We ran r2SCAN on ZrTiPd2Cu2In2 (P-4m2) and found that its mean atomic volume is 16.4 Å^3/atom.
When tetragonal Li1 S2 Y1 (#141) is calculated with PBEsol, the mean atomic volume is 19.8 Å^3/atom.
We ran SevenNet-0 (machine-learned potential) on Ti4NbCo5 (P4/mmm) (at 1.5 GPa) and found that its mean atomic volume is 13.3 Å^3/atom.
We ran PET-MAD-S 1.6 (machine-learned potential) on TiRuRhSn (F-43m) and found that its mean atomic volume is 15.5 Å^3/atom.